Q: What does GGA-PBEsol give for Ba3Zr2SnO9 (P4/mmm)?
A: The calculated minimum direct band gap is 2.956 eV.